Simulation summary

cubic ZrN in Fm3̄m, random distribution of Cu on the Zr sublattice, mean over directions with stationary atoms, defect-to-lattice-site ratio 12.0:100, or 24% of the zirconium positions by PBEsol + Kubo-Greenwood (remark: the lattice partly rebuilt itself on relaxing; not fully relaxed) => residual resistivity ρ_0 225 μΩ-cm, residual resistivity per unit defect concentration 19 μΩ cm per % of sites
cubic Al in Fm3̄m, random distribution of S on the Al sublattice, mean over directions with stationary atoms, 2.9 defects for every 100 sites of the host lattice by LDA + Kubo-Greenwood on PBEsol geometries (remark: many defects may have changed form on relaxing) => residual resistivity ρ_0 10.7 μΩ-cm, residual resistivity per unit defect concentration 3.7 μΩ cm per % of sites
cubic Cu in Fm3̄m, random distribution of Zr on the Cu sublattice, mean over directions with stationary atoms, 2.9 defects for every 100 sites of the host lattice by PBEsol + Kubo-Greenwood => residual resistivity ρ_0 30.0 μΩ-cm, residual resistivity per unit defect concentration 10 μΩ cm per % of sites
amorphous phase of W₇₂B₁₈N₁₀, prepared by melt quenching, static atoms by PBEsol + Kubo-Greenwood (remark: the same calculation in r2SCAN missed its lab check on glasses; a learned potential made the glass) => residual resistivity ρ_0 157 μΩ-cm
orthorhombic NiSi in Pnma, random distribution of Cu on the Ni sublattice, mean over directions with stationary atoms, defect-to-lattice-site ratio 12.0:100, or 24% of the nickel positions by LDA + Kubo-Greenwood on PBEsol geometries (remark: a cell changed shape, which a film might not allow) => residual resistivity ρ_0 15.2 μΩ-cm, residual resistivity per unit defect concentration 1.3 μΩ cm per % of sites
amorphous Ru54Si36N10, melt-quenched, atoms at rest by PBEsol + Kubo-Greenwood (remark: the same calculation in r2SCAN missed its lab check on glasses; quenched so fast that a real film may be bonded otherwise; a learned potential made the glass) => residual resistivity ρ_0 237 μΩ-cm
orthorhombic Co₂Si in Pnma, random distribution of Si on the Co sublattice, 6.2 per 100 lattice sites, i.e. 9% of the Co sublattice, ferromagnetic initialization, static lattice, directionally averaged, two-current model by LDA + Kubo-Greenwood on PBEsol geometries (remark: may be somewhat high, as the method gives the perfect crystal a resistivity too; spin mixing could raise it; the host has few or slow carriers, so it may be off severalfold; any ferromagnetism of this host is weak, and may not be real) => residual resistivity ρ_0 171 μΩ-cm, residual resistivity per unit defect concentration 27 μΩ cm per % of sites
amorphous Ru30Si45N25, melt-quenched, atoms at rest by LDA + Kubo-Greenwood on PBEsol geometries (remark: the same calculation in r2SCAN missed its lab check on glasses; the true value may be far higher, owing to localization; glasses richer in Si come out far too low; quenched so fast that a real film may be bonded otherwise; a learned potential made the glass) => residual resistivity ρ_0 684 μΩ-cm
cubic Mo in Im3̄m, random distribution of Ru on the Mo sublattice, mean over directions with stationary atoms, 6.0 defects for every 100 sites of the host lattice by r2SCAN + Kubo-Greenwood on PBEsol geometries => residual resistivity ρ_0 14.1 μΩ-cm, residual resistivity per unit defect concentration 2.4 μΩ cm per % of sites
amorphous phase of W₄₈N₁₂O₄₀, prepared by melt quenching, static atoms by PBEsol + Kubo-Greenwood (remark: the same calculation in r2SCAN missed its lab check on glasses; the true value may be far higher, owing to localization; a learned potential made the glass) => residual resistivity ρ_0 407 μΩ-cm
amorphous phase of Ru₃₀Si₄₅O₂₅, prepared by melt quenching, static atoms by LDA + Kubo-Greenwood on PBEsol geometries (remark: the same calculation in r2SCAN missed its lab check on glasses; the true value may be far higher, owing to localization; glasses richer in Si come out far too low; its elements have begun to separate, so it may depend on the cell's size; a learned potential made the glass) => residual resistivity ρ_0 734 μΩ-cm
Al3Ti in I4/mmm, antisite disorder, D022 structure, long-range order parameter 0.00, where 1 is ordered and 0 random, begun with parallel moments, atoms at rest, averaged over directions, two spin channels in parallel by LDA + Kubo-Greenwood on PBEsol geometries (remark: not checked against measurements; spin mixing could raise it; a cell changed shape, which a film might not allow; relaxed without spin) => residual resistivity ρ_0 113 μΩ-cm
tetragonal Zr₂Si in I4/mcm, random distribution of Zr on the Si sublattice, mean over directions with stationary atoms, defect-to-lattice-site ratio 6.2:100, or 19% of the silicon positions by LDA + Kubo-Greenwood on PBEsol geometries => residual resistivity ρ_0 173 μΩ-cm, residual resistivity per unit defect concentration 28 μΩ cm per % of sites
amorphous Ru65W35, melt-quenched, atoms at rest by PBEsol + Kubo-Greenwood (remark: the same calculation in r2SCAN missed its lab check on glasses; a learned potential made the glass) => residual resistivity ρ_0 113 μΩ-cm
Ta in Im-3m, randomly placed Hf atoms on Ta sites, 12.0 per 100 lattice sites, atoms at rest, averaged over directions by LDA + Kubo-Greenwood on PBEsol geometries => residual resistivity ρ_0 10.4 μΩ-cm, residual resistivity per unit defect concentration 0.87 μΩ cm per % of sites
AuAl2 in Fm-3m, antisite disorder, long-range order parameter 0.00, where 1 is ordered and 0 random, atoms at rest, averaged over directions by r2SCAN + Kubo-Greenwood on PBEsol geometries (remark: not checked against measurements; the lattice partly rebuilt itself on relaxing; a cell changed shape, which a film might not allow; not fully relaxed) => residual resistivity ρ_0 84.5 μΩ-cm